{"formula": "cubic BN", "sg": "F-43m, cubic", "case": "B recoil, one 51.4 eV recoil event along [1 1 0.17] in a 184-atom cell at 0 K, 4-fold coordinated by N, launched 28° from the vector to a bonded neighbour, initial line of flight passing 0.3 Å from the B atom 2.5 Å ahead", "xc": "r²SCAN molecular dynamics", "displacement of the primary knock-on atom from its lattice site at 22.5 fs [Å]": 3.10, "displacement of the primary knock-on atom from its lattice site at 35.51 fs [Å]": 3.49, "displacement of the primary knock-on atom from its lattice site at 50.6 fs [Å]": 3.13, "displacement of the primary knock-on atom from its lattice site at 76.95 fs [Å]": 2.92, "displacement of the primary knock-on atom from its lattice site at 115.14 fs [Å]": 3.16, "displacement of the primary knock-on atom from its lattice site at 172.15 fs [Å]": 3.30}
{"formula": "N2OSi2", "case": "N recoil, Si2N2O-type structure (a > b > c), 3 Si neighbours, 200 atoms, 0 K, knock-on launched ≈3° from [-100], 76° off the nearest bonded-neighbour direction, 0.2 Å impact parameter with the N atom 3.9 Å ahead, single 18.8 eV recoil", "xc": "r²SCAN molecular dynamics", "displacement of the primary knock-on atom from its lattice site at 2.8 fs [Å]": 0.44, "displacement of the primary knock-on atom from its lattice site at 3.5 fs [Å]": 0.55, "displacement of the primary knock-on atom from its lattice site at 5.65 fs [Å]": 0.87, "displacement of the primary knock-on atom from its lattice site at 7.92 fs [Å]": 1.17, "displacement of the primary knock-on atom from its lattice site at 12.22 fs [Å]": 1.64, "displacement of the primary knock-on atom from its lattice site at 17.85 fs [Å]": 2.08}